Calculated properties

amorphous indium zinc oxide with an atomic In:Zn ratio of 1:5, Zn atom (bonded to 4 O; 2.74 Å from the defect) at an O vacancy holding one H (charge +1; as H on metal; the missing O was bonded to 2 In and 2 Zn; nearest metals Zn at 1.9 Å, In at 2.2 Å, In at 2.4 Å, Zn at 2.7 Å and Zn at 3.6 Å); r²SCAN (remark: not checked against measurements; a learned potential made the glass; without the cell's charged background, about 0.2 eV higher per unit of positive charge; with the core hole its sign may differ); initial-state Zn 1s core-level shift (CLS) from the mean Zn binding energy in the defect-free film: 0.21 eV; initial-state Zn 1s core-level binding energy shift relative to the same atom in the defect-free structure: 0.22 eV
amorphous Ga-Zn oxide (Ga:Zn = 1:2), Zn atom (bonded to 4 O; 2.39 Å from the defect) at interstitial H (charge -1; as a hydroxyl; nearest metals Zn at 2.3 Å, Zn at 2.4 Å, Zn at 2.4 Å, Zn at 2.7 Å and Ga at 2.9 Å); r²SCAN (remark: not checked against measurements; a learned potential made the glass; it may ionize in a larger cell; metals trap two of the electrons, and in HSE06 such forms are almost never as stable as charge +1; includes a lasting rearrangement of the glass; without the cell's charged background, about 0.2 eV higher per unit of positive charge; with the core hole its sign may differ); initial-state Zn 1s core-level shift (CLS) from the mean Zn binding energy in the defect-free film: -0.01 eV; initial-state Zn 1s core-level binding energy shift relative to the same atom in the defect-free structure: 0.55 eV
amorphous gallium zinc oxide with an atomic Ga:Zn ratio of 1:1, Zn atom (bonded to 4 O; 3.18 Å from the defect) at interstitial H (charge -1; as H on metal; nearest metals Zn at 1.7 Å, Ga at 1.8 Å, Zn at 3.1 Å, Zn at 3.2 Å and Ga at 3.2 Å); r²SCAN (remark: not checked against measurements; a learned potential made the glass; usually not the lowest form at this charge; without the cell's charged background, about 0.2 eV higher per unit of positive charge; with the core hole its sign may differ); initial-state Zn 1s core-level shift (CLS) from the mean Zn binding energy in the defect-free film: -0.12 eV; initial-state Zn 1s core-level binding energy shift relative to the same atom in the defect-free structure: -0.33 eV
amorphous In-Ga-Zn-O (In:Ga:Zn = 1:1:4), Zn atom (bonded to 4 O; 3.93 Å from the defect) at interstitial H (charge +1; as a hydroxyl; nearest metals Zn at 2.3 Å, Ga at 2.6 Å, Ga at 2.7 Å, In at 2.9 Å and Zn at 2.9 Å); r²SCAN (remark: not checked against measurements; a learned potential made the glass; without the cell's charged background, about 0.2 eV higher per unit of positive charge; with the core hole its sign may differ); initial-state Zn 1s core-level shift (CLS) from the mean Zn binding energy in the defect-free film: -0.32 eV; initial-state Zn 1s core-level binding energy shift relative to the same atom in the defect-free structure: 0.04 eV